First-principles data

Within r²SCAN+U shifted to the HSE06 gap, rhombohedral KCeIn₂Br₆ [#146] is found to have a refractive index n (λ → ∞) of 1.79, an ε_inf of 3.21, a refractive index at 589 nm of 1.83, a long-wavelength birefringence of 0.017, a birefringence at a wavelength of 589 nm of 0.020 and an Abbe value of 27.
Within r²SCAN+U shifted to the HSE06 gap, monoclinic Ca₂MnPaO₆ [#14] is found to have a refractive index n (λ → ∞) of 2.01, an ε_inf of 4.04, a refractive index at 589 nm of 2.06, a long-wavelength birefringence of 0.100, a birefringence at a wavelength of 589 nm of 0.116 and an Abbe value of 29.
monoclinic K₂CaThO₄ [#10] was studied in r²SCAN shifted to the HSE06 gap, where its refractive index n (λ → ∞) equals 1.79, its ε_inf equals 3.20, its refractive index at 589 nm equals 1.82, its long-wavelength birefringence equals 0.074, its birefringence at a wavelength of 589 nm equals 0.079 and its Abbe value equals 42.
rhombohedral NaLi₂CeI₆ [#146] was studied in r²SCAN+U shifted to the HSE06 gap, where its refractive index n (λ → ∞) equals 1.85, its ε_inf equals 3.41, its refractive index at 589 nm equals 1.89, its long-wavelength birefringence equals 0.003, its birefringence at a wavelength of 589 nm equals 0.003 and its Abbe value equals 32.
Within r²SCAN+rVV10 shifted to the HSE06 gap, monoclinic CsTl₃Se₂ [#12] is found to have a refractive index n (λ → ∞) of 2.93, an ε_inf of 8.61, a refractive index at 589 nm of 3.67, a long-wavelength birefringence of 0.244, a birefringence at a wavelength of 589 nm of 0.486 and a threshold energy for direct absorption of 1 per micrometer of 1.64 eV.
trigonal KP₂TeO₈ [#147] was studied in r²SCAN shifted to the HSE06 gap, where its refractive index n (λ → ∞) equals 1.82, its ε_inf equals 3.30, its refractive index at 589 nm equals 1.91, its long-wavelength birefringence equals 0.127, its birefringence at a wavelength of 589 nm equals 0.203 and its threshold energy for direct absorption of 1 per micrometer equals 2.96 eV.
monoclinic PbNpBO₆ [#5] was studied in r²SCAN shifted to the HSE06 gap, where its refractive index n (λ → ∞) equals 2.30, its ε_inf equals 5.28, its refractive index at 589 nm equals 2.57, its long-wavelength birefringence equals 0.280, its birefringence at a wavelength of 589 nm equals 0.484 and its threshold energy for direct absorption of 1 per micrometer equals 2.19 eV.
Within r²SCAN+U shifted to the HSE06 gap, AgFe(SO4)2 [C2/m] is found to have a refractive index n (λ → ∞) of 1.80, an ε_inf of 3.24, a refractive index at 589 nm of 1.88, a long-wavelength birefringence of 0.041, a birefringence at a wavelength of 589 nm of 0.088 and a threshold energy for direct absorption of 1 per micrometer of 2.59 eV.
rhombohedral FrRbBr₂ [#166] was studied in r²SCAN+rVV10 shifted to the HSE06 gap, where its refractive index n (λ → ∞) equals 1.63, its ε_inf equals 2.67, its refractive index at 589 nm equals 1.66, its long-wavelength birefringence equals 0.004, its birefringence at a wavelength of 589 nm equals 0.004 and its Abbe value equals 37.
Within r²SCAN+rVV10 shifted to the HSE06 gap, monoclinic K₂CaCd₂S₄ [#12] is found to have a refractive index n (λ → ∞) of 2.11, an ε_inf of 4.43, a refractive index at 589 nm of 2.20, a long-wavelength birefringence of 0.054, a birefringence at a wavelength of 589 nm of 0.063 and a threshold energy for direct absorption of 1 per micrometer of 2.98 eV.
rhombohedral GaZr₂(PO₄)₃ [#167] was studied in r²SCAN shifted to the HSE06 gap, where its refractive index n (λ → ∞) equals 1.74, its ε_inf equals 3.03, its refractive index at 589 nm equals 1.77, its long-wavelength birefringence equals 0.038, its birefringence at a wavelength of 589 nm equals 0.040 and its Abbe value equals 37.
Within r²SCAN+rVV10 shifted to the HSE06 gap, triclinic C₁₆H₂₀CoO₁₀ [#2] is found to have a refractive index n (λ → ∞) of 1.71, an ε_inf of 2.92, a refractive index at 589 nm of 1.74, a long-wavelength birefringence of 0.378, a birefringence at a wavelength of 589 nm of 0.418 and an Abbe value of 32.
Within r²SCAN shifted to the HSE06 gap, rhombohedral MgGe(SO₄)₃ [#161] is found to have a refractive index n (λ → ∞) of 1.59, an ε_inf of 2.53, a refractive index at 589 nm of 1.60, a long-wavelength birefringence of 0.001, a birefringence at a wavelength of 589 nm of 0.002 and an Abbe value of 69.
Within r²SCAN+U shifted to the HSE06 gap, tetragonal FeOF (iron oxyfluoride) [#88] is found to have a refractive index n (λ → ∞) of 1.98, an ε_inf of 3.92, a refractive index at 589 nm of 2.06, a long-wavelength birefringence of 0.017, a birefringence at a wavelength of 589 nm of 0.011 and an Abbe value of 16.
Within r²SCAN+rVV10 shifted to the HSE06 gap, Cs2NaGdCl6 [Fm-3m] is found to have a refractive index n (λ → ∞) of 1.64, an ε_inf of 2.68, a refractive index at 589 nm of 1.66, an Abbe value of 55, a threshold energy for direct absorption of 1 per micrometer of 6.39 eV and a calculated absorption onset relative to the band gap of 0.07 eV.
monoclinic MnGeF₄ [#15] was studied in r²SCAN+U shifted to the HSE06 gap, where its refractive index n (λ → ∞) equals 1.68, its ε_inf equals 2.84, its refractive index at 589 nm equals 1.71, its long-wavelength birefringence equals 0.023, its birefringence at a wavelength of 589 nm equals 0.024 and its Abbe value equals 35.
Within r²SCAN+rVV10 shifted to the HSE06 gap, hexagonal Ba₂Ag₂AsP [#187] is found to have a refractive index n (λ → ∞) of 3.30, an ε_inf of 10.9, a refractive index at 589 nm of 4.21, a long-wavelength birefringence of 0.600, a birefringence at a wavelength of 589 nm of 0.976 and a threshold energy for direct absorption of 1 per micrometer of 0.94 eV.
cubic LiZrCoGe [#216] was studied in r²SCAN shifted to the HSE06 gap, where its refractive index n (λ → ∞) equals 4.10, its ε_inf equals 16.8, its refractive index at 589 nm equals 5.15, its threshold energy for direct absorption of 1 per micrometer equals 2.44 eV, its calculated absorption onset relative to the band gap equals 0.72 eV and its threshold energy for direct absorption of 10 per micrometer equals 2.50 eV.
monoclinic MgCrPuO₆ [#14] was studied in r²SCAN shifted to the HSE06 gap, where its refractive index n (λ → ∞) equals 2.33, its ε_inf equals 5.43, its refractive index at 589 nm equals 2.52, its long-wavelength birefringence equals 0.342, its birefringence at a wavelength of 589 nm equals 0.381 and its threshold energy for direct absorption of 1 per micrometer equals 2.53 eV.
EuSc3(BO3)4 [C2/c] was studied in r²SCAN shifted to the HSE06 gap, where its refractive index n (λ → ∞) equals 1.84, its ε_inf equals 3.38, its refractive index at 589 nm equals 1.95, its long-wavelength birefringence equals 0.145, its birefringence at a wavelength of 589 nm equals 0.262 and its threshold energy for direct absorption of 1 per micrometer equals 2.52 eV.
Within r²SCAN+rVV10 shifted to the HSE06 gap, KSrPrBr6 [P-31c] is found to have a refractive index n (λ → ∞) of 1.73, an ε_inf of 2.99, a refractive index at 589 nm of 1.77, a long-wavelength birefringence of 0.018, a birefringence at a wavelength of 589 nm of 0.019 and an Abbe value of 30.
Within r²SCAN shifted to the HSE06 gap, tetragonal AgCu₂VSe₄ [#111] is found to have a refractive index n (λ → ∞) of 2.74, an ε_inf of 7.51, a refractive index at 589 nm of 3.56, a long-wavelength birefringence of 0.125, a birefringence at a wavelength of 589 nm of 0.349 and a threshold energy for direct absorption of 1 per micrometer of 2.09 eV.
hexagonal LiCaBi [#189] was studied in r²SCAN+rVV10 shifted to the HSE06 gap, where its refractive index n (λ → ∞) equals 3.22, its ε_inf equals 10.4, its refractive index at 589 nm equals 4.27, its long-wavelength birefringence equals 0.026, its birefringence at a wavelength of 589 nm equals 0.446 and its threshold energy for direct absorption of 1 per micrometer equals 1.33 eV.
Within r²SCAN+rVV10 shifted to the HSE06 gap, CsCmTe2 [R-3m] is found to have a refractive index n (λ → ∞) of 2.52, an ε_inf of 6.35, a refractive index at 589 nm of 2.92, a long-wavelength birefringence of 0.159, a birefringence at a wavelength of 589 nm of 0.488 and a threshold energy for direct absorption of 1 per micrometer of 2.16 eV.
tetragonal Rb₄PoSe [#123] was studied in r²SCAN+rVV10 shifted to the HSE06 gap, where its refractive index n (λ → ∞) equals 1.90, its ε_inf equals 3.62, its refractive index at 589 nm equals 2.05, its long-wavelength birefringence equals 0.010, its birefringence at a wavelength of 589 nm equals 0.010 and its threshold energy for direct absorption of 1 per micrometer equals 2.62 eV.
rhombohedral ScCl₃ (scandium chloride) [#148] was studied in r²SCAN+rVV10 shifted to the HSE06 gap, where its refractive index n (λ → ∞) equals 1.84, its ε_inf equals 3.39, its refractive index at 589 nm equals 1.88, its long-wavelength birefringence equals 0.038, its birefringence at a wavelength of 589 nm equals 0.042 and its Abbe value equals 29.
orthorhombic CsMnGaF₆ [#74] was studied in r²SCAN+U shifted to the HSE06 gap, where its refractive index n (λ → ∞) equals 1.47, its ε_inf equals 2.17, its refractive index at 589 nm equals 1.48, its long-wavelength birefringence equals 0.003, its birefringence at a wavelength of 589 nm equals 0.003 and its Abbe value equals 78.
rhombohedral Ni₂CoTeO₆ [#146] was studied in r²SCAN+U shifted to the HSE06 gap, where its refractive index n (λ → ∞) equals 2.06, its ε_inf equals 4.25, its refractive index at 589 nm equals 2.12, its long-wavelength birefringence equals 0.010, its birefringence at a wavelength of 589 nm equals 0.008 and its Abbe value equals 25.
MgCuAs [Pnma] was studied in r²SCAN shifted to the HSE06 gap, where its refractive index n (λ → ∞) equals 3.88, its ε_inf equals 15.0, its refractive index at 589 nm equals 4.72, its long-wavelength birefringence equals 0.177, its birefringence at a wavelength of 589 nm equals 0.713 and its threshold energy for direct absorption of 1 per micrometer equals 0.62 eV.
Within r²SCAN+rVV10 shifted to the HSE06 gap, ErOBr [P4/nmm] is found to have a refractive index n (λ → ∞) of 1.98, an ε_inf of 3.93, a refractive index at 589 nm of 2.02, a long-wavelength birefringence of 0.098, a birefringence at a wavelength of 589 nm of 0.106 and an Abbe value of 39.
Within r²SCAN+rVV10 shifted to the HSE06 gap, monoclinic KCl₂ [#12] is found to have a refractive index n (λ → ∞) of 1.79, an ε_inf of 3.21, a refractive index at 589 nm of 1.90, a long-wavelength birefringence of 0.736, a birefringence at a wavelength of 589 nm of 0.955 and a threshold energy for direct absorption of 1 per micrometer of 3.72 eV.
Within r²SCAN+rVV10 shifted to the HSE06 gap, monoclinic CuPS₄ [#15] is found to have a refractive index n (λ → ∞) of 2.56, an ε_inf of 6.57, a refractive index at 589 nm of 3.21, a long-wavelength birefringence of 0.706, a birefringence at a wavelength of 589 nm of 1.400 and a threshold energy for direct absorption of 1 per micrometer of 1.82 eV.